Cs2SnCl4Br2 (I4/mmm), neutral Cu interstitial, 36-atom cell, from the pure elements | r²SCAN | formation energy E_f: 1.38 eV
monoclinic PbSrBa2Se4 (P2/m), neutral missing selenium atom (next to 3 Ba, 2 Pb and 1 Sr), 32-atom cell, chemical potentials of the pure elements | r²SCAN+rVV10 (remark: doubtful: it includes the strain energy of another functional's geometry) | formation energy E_f: 4.12 eV
Ti2AlC (R-3m), neutral Al vacancy, 28-atom cell, from the pure elements | PET-OMAD-S (machine-learned potential) | formation energy E_f: 2.15 eV
Ge3SSeTe (P1), neutral Te-on-Se antisite (3-fold site), 36-atom cell, from the pure elements | HSE06 (remark: doubtful: it includes the strain energy of another functional's geometry) | formation energy E_f: 0.26 eV